Simulation summary

Task: estimate the DFT-PBEsol result for CaCrO4 (calcium chromate) (I41/amd).
Answer: Debye temperature derived from elastic moduli 425.8 K

Q: What does PBEsol on HSE06 bands with spin–orbit coupling give for ZnO (zinc(II) oxide) (F-43m)?
A: The spherically averaged electron mobility μn (300 K) is 314.1 cm² V⁻¹ s⁻¹.
In the lab, ZnO (adamantine, P63mc) shows an electron mobility of 200 cm²/(V s) (300 K, Hall mobility).

Task: estimate the DFT-PBEsol result for zinc-blende MgSe (F-43m).
Answer: density 3.279 g/cm³, mean nearest-neighbour distance 2.571 Å, lattice parameter a 5.936 Å and shortest interatomic distance involving Mg 2.571 Å
Experiment gives MgSe (rock salt, Fm-3m) a density of 4.2 g/cm³.

Q: What does PET-OMAD-S (machine-learned potential) give for In3La (Pm-3m)?
A: The B0 is 58 GPa.